First-principles data

HSE06 gives Ba2GaNbO6 (No. 225) a ΔE_f of -2.81 eV/atom. PBEsol predicts that marcasite RhN2 has a DOS within ~0.2 eV of E_F of 0.484 states/eV per atom. LDA gives AuPbSb (No. 216) a volume per atom of 25.8 Å³/atom. PBEsol predicts that Hf3B4 (Immm) (at 5 GPa) has a computed band gap of 0.00 eV. PBEsol predicts that Hf4PtPd (P4/mmm) (+0.75% biaxial strain in the (001) plane) has a computed band gap of 0.00 eV. HSE06 predicts that Ni3AuInBi (No. 187) has a ΔE_f of 0.22 eV/atom. HSE06 predicts that Mg3ZnSTe3 (No. 160) has a lowest Γ-point phonon frequency excluding acoustic modes (imaginary reported as negative) of 61.44 cm-1. LDA predicts that K2Cd (P6/mmm) has a lowest Γ-point phonon frequency excluding acoustic modes (imaginary reported as negative) of -44.87 cm-1. r²SCAN+SOC gives TiCoCuNi (No. 216) a computed band gap of 0.00 eV. CAM-B3LYP predicts that K4TlInCl6 (No. 12) has a computed minimum direct band gap of 7.100 eV. r²SCAN predicts that Ca2CuGe2 (No. 12) (+0.5% uniaxial strain along [100]) has a DOS within ~0.2 eV of E_F of 0.302 states/eV per atom, a ΔE vs. the undeformed cell of 0.112 meV/atom and a uniaxial stress (tension positive) of 0.475 GPa. HSEsol gives Ca2ScBiO6 (No. 225) a computed minimum direct band gap of 4.312 eV. r²SCAN gives Ge3SiC2 (Cm) (at 5 GPa) a volume per atom of 14.2 Å³/atom. HSE06 predicts that ordered Mg0.5Hg0.5Te (No. 31) has an a-axis length of 4.618 Å, a unit-cell parameter b of 9.179 Å, a length of lattice vector c of 6.513 Å, a mass density of 5.775 g/cm³, an average nearest-neighbor distance ⟨d_NN⟩ of 2.808 Å and a shortest Hg–neighbor distance in the first coordination shell of 2.837 Å. SCAN gives Cr2B3 (No. 63) (+3.6% shear strain between [100] and [001]) a DOS within ~0.2 eV of E_F of 0.558 states/eV per atom. r²SCAN gives LaHgPb (No. 186) a DOS within ~0.2 eV of E_F of 0.580 states/eV per atom.